DFT results

PET-OMat-S (machine-learned potential) predicts that Co3Al4 (Cm) has an average volume per atom of 13.0 Å³/atom.
PBE gives BeZnO2 (I-42d) a unit-cell edge length a of 4.299 angstrom, a lattice parameter c of 7.995 angstrom, a density of 4.782 g/cm^3, an avg. NN distance rNN of 1.752 angstrom and a min. internuclear distance of 1.671 angstrom.